With HISS, we obtain for the (110) facet of Ti3Cu2 in I4/mmm (6.5-Å-thick slab) (remark: doubtful: it includes the strain energy of another functional's geometry) a surface energy of 1.95 J/m^2.
Calculations on the (11-20) surface of BaSr2Mg2In2 in R-3m (5.2 Å film) with r2SCAN+SOC (remark: doubtful: it includes the strain energy of another functional's geometry) yield a surface energy of 0.54 J/m^2.
With DFT-HSE06, we obtain for the (110) surface of LiTaCoAl in F-43m (16.6 Å film) (remark: doubtful: it includes the strain energy of another functional's geometry) a surface energy of 2.44 J/m^2.
Calculations on the (100) facet of Sr2SnSb2 in P4/mbm (4.1-Å-thick slab) with r2SCAN+SOC yield a surface energy of 0.55 J/m^2.
Calculations on the (001) facet of SrLaCo in Cmcm (7.9-Å-thick slab) with r2SCAN+SOC (remark: doubtful: it includes the strain energy of another functional's geometry) yield a surface energy of 0.56 J/m^2.
Calculations on the (010) facet of K2AgAuS2 in C2/m (12.6-Å-thick slab) with DFT-HSE06 yield a surface energy of 0.17 J/m^2.
Calculations on the (10-10) facet of C14 Laves phase KNa2 (19.0-Å-thick slab) with DFT-HSE06 (remark: doubtful: it includes the strain energy of another functional's geometry) yield a surface energy of 0.16 J/m^2.
Calculations on the (10-10) facet of HfV2B6 in P6/mmm (13.7-Å-thick slab) with DFT-PBEsol yield a surface energy of 3.70 J/m^2.
With MS-PBEl, we obtain for the (10-10) surface of MgPtSn in P-62m (10.7 Å film) (remark: doubtful: it includes the strain energy of another functional's geometry) a surface energy of 1.23 J/m^2.
With HSEsol, we obtain for the (110) facet of ordered Mg0.8Zn0.2Cu in P4/mmm (6.5-Å-thick slab) (remark: doubtful: it includes the strain energy of another functional's geometry) a surface energy of 1.14 J/m^2.
With DFT-PBEsol, we obtain for the (001) facet of Sc2Ge in P4/nmm (7.4-Å-thick slab) a surface energy of 1.02 J/m^2.
With DFT-r2SCAN, we obtain for the (100) facet of Pt7Ag5 in P2/m (5.9-Å-thick slab) a surface energy of 1.73 J/m^2.
Calculations on the (100) facet of Na5H4F in C2/m (9.7-Å-thick slab) with HISS (remark: doubtful: it includes the strain energy of another functional's geometry) yield a surface energy of 0.75 J/m^2.
Calculations on the (10-10) facet of C14 TiZn2 in P63/mmc (8.6-Å-thick slab) with PET-OMat-S (machine-learned potential) yield a surface energy of 1.45 J/m^2.
Calculations on the (11-20) surface of Mo2Ru4CuAl in R-3m (6.4 Å film) with DFT-PBEsol yield a surface energy of 2.76 J/m^2.
With DFT-HSE06, we obtain for the (11-20) facet of SrMgPd2 in R-3m (6.8-Å-thick slab) (remark: doubtful: it includes the strain energy of another functional's geometry) a surface energy of 0.86 J/m^2.
With DFT (LDA), we obtain for the (001) facet of LaPb in I41/amd (11.0-Å-thick slab) (remark: doubtful: it includes the strain energy of another functional's geometry) a surface energy of 0.67 J/m^2.
Calculations on the (010) surface of Ta3Mo2Rh in Cmmm (20.1 Å film) with DFT-r2SCAN yield a surface energy of 3.35 J/m^2.
Calculations on the (101) facet of Ba5Mg4In4 in C2/m (14.1-Å-thick slab) with PET-OMAD-S (machine-learned potential) yield a surface energy of 0.50 J/m^2.
With optB88-vdW, we obtain for the (110) facet of MgCu2SnSe4 in Pmn21 (10.6-Å-thick slab) (remark: doubtful: it includes the strain energy of another functional's geometry) a surface energy of 0.45 J/m^2.
With MACE-MPA-0 (machine-learned potential), we obtain for the (110) facet of Pt5Pd3 in P4/mmm (7.8-Å-thick slab) a surface energy of 1.92 J/m^2.
With HSE12, we obtain for the (110) surface of Cr8Ru in I4/mmm (18.1 Å film) (remark: doubtful: it includes the strain energy of another functional's geometry) a surface energy of 4.16 J/m^2.
Calculations on the (100) facet of Mg2CdZn2Te5 in I-4m2 (4.4-Å-thick slab) with r2SCAN+D3(BJ)-ATM+SOC (remark: doubtful: it includes the strain energy of another functional's geometry) yield a surface energy of 0.35 J/m^2.
With DFT-r2SCAN, we obtain for the (110) facet of WVO4 in I41md (9.4-Å-thick slab) a surface energy of 1.19 J/m^2.